reaction Sc(acac)3* → Sc(CH3C(O)CHC(CH2)O)(acac)2* + H* on Al/Sc-terminated Al3Sc(111) precovered with 4.9 CH3 per nm², 2.03 nm² cell, acac: acetylacetonate | harmonic transition-state theory on rev-vdW-DF2 (remark: this method missed its lab check on clean surfaces' barriers; any barrier to entering the layer is left out; may be too fast, as any rise to the separated fragments isn't counted) | log₁₀ of the reaction probability per gas-surface collision at 300 °C, without blocking by the layer: -5.4
CH3NH2 adspecies on the Al termination of NiAl(100) | detailed balance with unit sticking on r²SCAN+rVV10//rev-vdW-DF2 (remark: the same calculation in rev-vdW-DF2 missed its lab check on binding energies) | log10(kd/s⁻¹) for desorption at 200 °C: 0.6 | log10(kd/s⁻¹) for desorption at 300 °C: 3.4 | log10(kd/s⁻¹) for desorption at 400 °C: 5.3
interstitial H close to the interface of HfO2 on the Ga-terminated (001) surface of GaAs, 5.4 Å into the GaAs from interface 2, the lower cation-terminated (001) face of GaAs against HfO2, bonded to 1 As + 1 Ga at charge +1, bonded to 1 Ga at charge -1, Fermi level at the VBM of GaAs, against H2 molecules | r2SCAN meta-GGA (remark: one site in one model; its depth differs with its charge; not checked against measurements) | formation energy, charge state -1: 2.16 eV
pristine Ru(10-10), recoil ejection of Ru from the surface, kick along the outward normal to the Ru atom, which has 10 Ru-Ru bonds to the surface and lies 0.68 Å below the highest atom, 0.92 nm² cell at 0 K | r2SCAN meta-GGA | mean Ru-Ru bond length between it and the surface before the kick: 2.64 Å | Bader partial charge on the recoil ruthenium atom before it is kicked: -0.02 e | pre-recoil average Bader net charge of the ruthenium atoms bonded to it: -0.01 e
a shorted capacitor of polar (Pca21) Hf0.5Zr0.5O2 (001) between Mo(110) electrodes, 8 cation planes thick, ordered alloy, bcc Mo strained to fit the film, abrupt single-domain model, polarization counted from cubic fluorite, with Zn in place of all the outermost cations and 1 O removed for each outermost cation at its top interface, polarized away from the top interface | PBEsol on r²SCAN+rVV10 geometries (remark: the same calculation in HSE06 missed its lab check) | electron barrier Φe at the interface with negative bound polarization charge: 2.11 eV | n-type SBH (polarization into the interface): 1.13 eV | hole injection barrier at the electrode from which the polarization points away: 1.95 eV | hole barrier height for polarization directed toward the interface: 2.93 eV
interfacial Ge in the Mo(110)/N-TiN(111) coincidence interface (N-terminated TiN), one solute atom per 0.98 nm², matched at 14:13 surface cells, rotated by 0.8°, TiN strained by 0.2% and -2.7% | r2SCAN meta-GGA (remark: not checked against measurements; an idealized interface, with no sites tried inside the TiN; the fracture surfaces are metastable) | free-surface segregation energy of a solute from a substitutional site in bulk Mo to the Mo fracture surface (negative if bound): -2.16 eV
amorphous Ga-Zn oxide (Ga:Zn = 2:1), O atom (bonded to 1 Ga and 3 Zn; 3.51 Å from the defect) at interstitial H (charge +1; as a hydroxyl; nearest metals Ga at 2.4 Å, Zn at 2.5 Å, Ga at 2.6 Å, Ga at 3.0 Å and Ga at 3.1 Å) | HSE06 on r²SCAN geometries (remark: such values missed their lab check; a learned potential made the glass; the sign means little, as η is near 1) | ¹⁷O C_Q: 2.95 MHz
substitutional chlorine impurity (Cl_O) in an amorphous oxide of In and Ga in the atomic ratio 2:1, at an O site originally bonded to Ga at 1.86 Å, Ga at 1.94 Å, In at 2.26 Å | HISS (remark: a learned potential made the glass; not checked against measurements; one site in one model; includes a lasting rearrangement of the glass) | Fermi level, counted upwards from the conduction band minimum, at which the ion takes two electrons and parts into a neutral O vacancy and a distant ion (charge +1): 0.89 eV
NH2/NH-terminated β-Si3N4(0001) (6.0 and 6.0 nm⁻², respectively), reaction N-H* + N-ZnEt* → (N)2Zn* + C2H6 (later ligand exchange; following N-H* + ZnEt2 → N-ZnEt* + C2H6; the grafted Zn is bonded to one N and one NH2 of the surface), 1.50 nm² cell | HSE06-D3(BJ)//r²SCAN+rVV10 (remark: r2SCAN+rVV10 missed its lab check on barriers; a lower path may exist; may be largely strain) | Ea: 1.83 eV | reverse energy barrier from the product state before desorption: 1.25 eV
amorphous CaMgSi2O6 network, reaction Si-O + HF → Si-F + H-O of one molecule with one Si-O bond, at one 1.62 Å bond picked for a low transition state, with the attacked Si bonded to 4 O, and the leaving O to 1 Si and 2 Mg at angles of 110° and 120° to the bond | r²SCAN+rVV10 (remark: barely checked against measurements; a learned potential made the glass; other bonds change too; probably about 0.2 eV too low, to judge by coupled cluster on molecules; the search is unsure in glasses with a metal; the highest of 2 saddles; includes the molecule's move from another atom, where it may react more easily; the attacked bond doesn't fully break) | energy barrier relative to the most stable pre-reaction complex at the bond: 0.10 eV
(NH2 + H)/AlN(10-10) (one Al-NH2 bond per top Al, one N-H bond per top N), C atom (bonded to 3 H and In; one of 3 alike) of intact adsorbed InMe3, coverage 1.08 per nm² | HSE06 ΔSCF on r²SCAN+rVV10 geometries (remark: its lab check passed, but had no case like this) | C 1s binding energy (referenced to the vacuum level of the adsorbate-free surface, calibrated to one measured line): 287.51 eV
rutile MgF2 (P42/mnm), Se on F's site | DD-RSH-CAM (remark: this method missed its lab check on levels) | no-phonon line energy for hole trapping by the defect in charge state -1: 9.27 eV | reorganization energy for hole capture by the q = -1 defect: 2.02 eV | ⟨ħω⟩ (h⁺ capture, initial q = -1): 47 meV | lower bound to the Huang-Rhys S factor for hole capture at a centre in charge state -1: 42.7 | classical nonradiative hole-trapping barrier (defect charge -1 before capture): 6.53 eV | PL peak position for radiative hole capture by the -1 charge state: 7.26 eV
HCOOH* dissociation to HCOO* and H* on the Ir(211) surface at a Cp precoverage of 1.6 nm⁻², 1.82 nm² cell | RPBE//rev-vdW-DF2 (remark: any barrier to entering the layer is left out) | transition-state energy referenced to the vapour-phase reactant: -0.24 eV
amorphous GaZnO_x (Ga/Zn = 1/2), O atom (bonded to 1 Ga and 3 Zn; 2.58 Å from the defect) at an O vacancy with one H 3.9 Å away (charge -1; as H on metal; the missing O was bonded to 4 Zn; the metals nearest to the vacant site are Zn at 1.6 Å, Zn at 1.8 Å, Zn at 1.9 Å, Zn at 2.1 Å and Zn at 2.9 Å) | HSE06 on r²SCAN geometries (remark: such values missed their lab check; a learned potential made the glass; it may ionize in a larger cell; metals trap two of the electrons, and in HSE06 such forms are almost never as stable as charge +1) | ¹⁷O C_Q: -3.42 MHz
amorphous 1:3:6 indium-gallium-zinc oxide, Zn atom (bonded to 4 O; 3.68 Å from the defect) at an O vacancy holding one H (charge -1; as H on metal; the missing O was bonded to 1 Ga and 3 Zn; nearest metals Zn at 1.5 Å, Ga at 1.7 Å, Zn at 2.0 Å, Zn at 2.3 Å and Ga at 3.5 Å) | LAK on r²SCAN geometries (remark: such values missed their lab check; a learned potential made the glass; metals trap two of the electrons, and in HSE06 such forms are almost never as stable as charge +1) | zinc-67 quadrupolar coupling C_Q: 28.5 MHz
a free-standing (001) film of 6 cation layers cut from polar orthorhombic (Pca21) Hf0.5Zr0.5O2, polar axis c, Hf and Zr in alternate planes, 1×2 cell, with 2 × (OH⁻ added on the positive face and H⁺ added on the negative face), doped with 1 Ta for Hf and 1 N for O per 53 Å² cell, dopants in the middle layers | r²SCAN+rVV10 (remark: not checked against measurements; sensitive to the arrangement of H; the k-mesh can miss a band edge) | ionization potential (IP) on the positive-polarization side: 6.26 eV | ionisation energy at the polarisation's negative face: 5.35 eV | electron affinity (EA) on the face with positive polarisation charge: 2.69 eV | E_vac − E_CBM at the negative polar face: 1.78 eV | calculated energy band gap (counting any surface states): 3.57 eV
thermal ALD of CuAl2 on Al/Cu-terminated θ-CuAl2(101) from Cu(hfac)2, then AlH(CH3)2, doses: 10 Pa for 2 s then 100 Pa for 10 s, with 5 s purges, hfac: hexafluoroacetylacetonate | a mean-field microkinetic model on r²SCAN+rVV10//rev-vdW-DF2 (worse than guessing on published processes) (remark: this model missed its lab check; the precursor already loosens a ligand as it lands; the model has no sink for the precursor's carbon, so any that stays limits growth; saturation is unsure, as dense layers rebuild the surface; no growth of CuAl2, with solid AlF3 favoured; that may be false, as this functional puts deposition too far uphill; the co-reactant alone keeps depositing its own metal) | net areal density of Al atoms added per cycle at 100 °C: 0.00 atoms/nm² | net areal density of Cu atoms added per cycle at 100 °C: 0.00 atoms/nm²
BN (F-43m), S on N's site next to interstitial H, charge 0, C3v symmetry, local vibrational mode: the 2nd highest of 2, a bend or wag of H across its bond to B, 2-fold degenerate | RPBE at r²SCAN's lattice | harm. freq.: 1883 cm-1
bilayer of GaSe-type Ga2SSe (S-Ga-Ga-Se from the bottom) on GaSe sliding from AbbA BccB to AbbA CaaC stacking, sites lettered from the bottom, anions in capitals, strained to a common lattice | optB86b-vdW (remark: not checked against measurements) | lattice parameter a: 3.727 Å | change in the electrostatic potential jump, upper minus lower vacuum: 29.3 mV | 2D switchable OOP polarization (half the absolute change in dipole moment per area): 0.130 pC/m
germanium, nitrogen–oxygen defect pair (N_Ge–O_i), at the measured lattice, charge 0, spin 1/2, about C1 symmetry, nucleus: Ge with 4 Ge at 2.45 Å, 4.03 Å from the atom with the most spin, the higher in isotropic coupling's size of 2 such | r²SCAN on HSE06 geometries | spin density integrated over the atom's Voronoi cell: 0.035 electrons
the gas-phase protolysis SiI3OCH3 + HI → SiI4 + CH3OH | transition-state theory with Eckart tunneling on ωB97M-V//ωB97X-D3(BJ) (remark: this method missed its lab check on rates) | log10 k at 100 °C (high-pressure limit, k in cm³ molecule⁻¹ s⁻¹): -29.0 | log10 k at 200 °C (high-pressure limit, k in cm³ molecule⁻¹ s⁻¹): -25.9 | log10 k at 300 °C (high-pressure limit, k in cm³ molecule⁻¹ s⁻¹): -23.9 | log10 k at 400 °C (high-pressure limit, k in cm³ molecule⁻¹ s⁻¹): -22.4
the reaction HCN* → CH* + N* on Al/Cu-terminated η2-CuAl(001) (axes b < c < a) | r²SCAN+rVV10//rev-vdW-DF2 (remark: not checked against measurements) | reaction energy with each species adsorbed separately: -0.35 eV
zinc-blende ZnS (F-43m), Ca on Zn's site | DD-RSH-CAM (remark: a charge may not be stable; a further charge may be stable) | maximum stable charge state, q_max: 2 e | lower end of the stable charge-state range: 0.00 e
N on O's site with added H near the interface of amorphous SiO2 on amorphous InGaZnO4 (model 2), 3.5 Å into the amorphous InGaZnO4 from interface 2 | HISS (remark: one site in one model; not checked against measurements) | hydrogen binding energy (positive when bound, relative to the free atom) for a charge-conserving reaction at q = 0: 4.53 eV | H binding energy with EF at the conduction band edge of a-InGaZnO4 (free-atom reference, positive = bound): 3.22 eV
bulk GaP (F-43m) in which S substitutes for 6.25% of the P (N_S = 1.5×10²¹ cm⁻³), periodic array of neutral dopants, at the undoped r2SCAN lattice, no spin-orbit coupling | HSE06 on r²SCAN geometries (remark: not checked against measurements) | L-valley energy relative to the conduction band minimum in the undoped host: 0.238 eV | change in L-valley energy upon doping, measured from the conduction band edge: 0.032 eV | Ec(Γ) − E_CBM in the undoped host: 0.505 eV | change from undoped to doped in the band-edge-referenced energy of the conduction valley at k = 0: -0.076 eV
α-cristobalite SiO2(101) with a single-silanol density of 4.9 nm⁻², band of the Si-O stretch of OH bonded to Si (mixed with the bend of OH bonded to Si; motion of the slab's own bonds; the lower in wavenumber of 2 such; 3 modes per cell) at the reacting site before the step O-H* + Hf(MeCp)2Me(OMe) → O-Hf(MeCp)2Me* + MeOH, 1.6 nm² cell | r²SCAN+rVV10 (remark: not checked against measurements) | per-cell infrared absorption intensity for light polarized normal to the surface: 350 km/mol
tetragonal strontium titanium oxide, manganese incorporated on the titanium sublattice (Mn_Ti), charge -2, spin 5/2, about Ci symmetry, nucleus: Mn with 6 O at 2.08 to 2.09 Å, part of the defect and with the most spin | DD-PBE0 on HSE06 geometries (remark: not checked against measurements; some of the distortion may be the host's own) | CQ(⁵⁵Mn): -4.63 MHz
W diffusion along the coincidence interface of Ru(0001) with N-terminated wurtzite AlN(000-1), matched at 4:3 surface cells, rotated by 30°, AlN strained by 0.5% and 0.5% | r2SCAN meta-GGA (remark: this method missed its lab check; an idealized interface) | W–V pair migration energy along [2-1-10] (Ru sites): 2.20 eV | W–V pair migration energy along [01-10] (Ru sites): 2.20 eV
amorphous InGaO_x (In/Ga = 1/5), O atom (bonded to 3 Ga at 1.87 to 1.99 Å), defect-free, quenched sample 7 | LAK on r²SCAN geometries (remark: such values missed their lab check; a learned potential made the glass) | ¹⁷O C_Q: 3.08 MHz
clean nickel (111) surface, ordered monolayer of the phosphonic acid C10H6F17O3P (R-PO(OH)2 → RPO3H* + ½ H2, R = 1H,1H,2H,2H-perfluorodecyl), 2.75 molecules per nm², 1 per cell | optB88-vdW on rev-vdW-DF2 geometries (remark: this kind of calculation missed its lab check; such changes were mostly too negative; noisy by about 0.05 eV) | work function shift ΔΦ on coating: 0.01 eV
bixbyite indium sesquioxide, carbon–gallium defect pair (C_O–Ga_In), charge +2, C1 symmetry, local vibrational mode: the highest of 3 found about its light atoms, an asymmetric O-C-O stretch | HSE06 at r²SCAN's lattice (remark: its lab check passed, but had no case like this) | harm. freq.: 1490 cm-1
amorphous 1:1:4 indium-gallium-zinc oxide, Ga atom (neighbours O at 1.83, 1.85 and 1.88 Å; H at 1.63 Å; nearest metal Zn at 2.96 Å; 1.63 Å from the defect) at an O vacancy holding two H (charge +2; as one H on metal and a hydroxyl; the missing O was bonded to 1 In, 1 Ga and 2 Zn; nearest metals Ga at 1.9 Å, Zn at 2.0 Å, In at 2.6 Å, Ga at 3.3 Å and Zn at 3.5 Å) | LAK on r²SCAN geometries (remark: such values missed their lab check; a learned potential made the glass; the structure isn't a minimum in HSE06; the sign means little, as η is near 1) | gallium-71 quadrupolar coupling C_Q: 7.7 MHz | EFG asymmetry parameter η: 0.90